Simulation summary

At the hybrid DFT (HSE06) level, a Pt dopant on a Ni site (4-fold site) in Ga4IrNi3Y2 (space group No. 21) (site fraction 1/9) shows an electronic DOS in a window of about ±0.4 eV centered on the Fermi energy of 0.454 states/eV per atom.

At the HISS level, a Cd dopant on an In site (site 2 of 3) in In4La2MgZn3 (space group No. 21) (site fraction 1/12) shows an electronic DOS in a window of about ±0.4 eV centered on the Fermi energy of 0.288 states/eV per atom.

According to HISS, a (010) thin film of InPt2Y (about 9 Å thick, orientation given in the ordered crystal's axes, with gallium in place of the outermost indium) has an electronic DOS in a window of about ±0.2 eV centered on the Fermi energy of 0.352 states/eV per atom.

According to r²SCAN+SOC, neutral H in an interstitial position in RhSb2Zr6 (space group No. 157) (periodic cell with 27 atoms) has an electronic DOS in a window of about ±0.4 eV centered on the Fermi energy of 0.695 states/eV per atom.

At the PET-OMat-S (machine-learned potential) level, AsBaHMg (space group No. 129) shows a V/N of 24 Å^3/atom.

At the DFT-PBEsol level, a Fe dopant on a Zn site in N3Sc4Zn (space group No. 194) (x_Fe = 25%) (remark: doubtful: the run may have ended in a false, metastable or unconverged electronic or spin state) shows a near-EF spin polarization of -17.71 % and a net μ_spin per cell of 2.18 μ_B.

At the HSEsol level, a Ba2Si(010) slab (space group No. 62) (7.9 Å thick film) shows a calculated band gap of 0.2 eV.

At the MS-B86bl level, AgCsKSb (space group No. 40) (remark: doubtful) shows a hole effective mass (harmonic mean over directions) of 2.025 m0.

At the DFT (r2SCAN) level, a Ni dopant on a Pd site in Pd2Ta (space group No. 71) (site fraction 1/18) shows an electronic DOS in a window of about ±0.4 eV centered on the Fermi energy of 0.563 states/eV per atom.

According to hybrid DFT (HSE06), a neutral Cu-on-Si antisite (5-fold site) in Sr2Pd4CuSi3 (space group P-4m2) (30-atom cell) has an electronic DOS in a window of about ±0.4 eV centered on the Fermi energy of 0.390 states/eV per atom.

According to PBEsol+DMFT, AlFeRuTa (space group No. 216) has a largest long-lived d-shell local moment in the paramagnetic state of 0.033 μ_B and a maximum short-time (τ = 0) d-shell moment of 1.642 μ_B.

At the DFT (r2SCAN) level, a Co2Ni3(10-11) slab (space group No. 166) (8.4 Å thick film) shows a surface energy of 2.6 J m⁻².

According to hybrid DFT (HSE06), Se substituting for Cl (3-fold site) in Na2Mn3Cl8 (space group R-3m) (1 in 16) has a calculated maximum gap around the Fermi energy of 2.965 eV, a calculated energy of the lowest unoccupied state relative to the highest occupied state of 0.000 eV, a net μ_spin per cell of 29 μ_B and a largest atomic spin magnetic moment of 4.578 μ_B.

At the DFT (LDA) level, KRbS3Sn2 (space group No. 166) shows a calculated band gap of 0.4 eV.

At the r²SCAN+SOC level, a GePdY2(010) slab (space group No. 11) (12.8 Å thick film) shows a calculated band gap of 0.0 eV.

At the hybrid DFT (HSE06) level, a neutral vacant Mg site (site 1 of 3) in Ir4Mg3Zr (space group No. 123) (32-site supercell, all Δμ = 0 relative to the elemental phases) (remark: doubtful: it includes the strain energy of another functional's geometry) shows an E_form of 4.4 eV.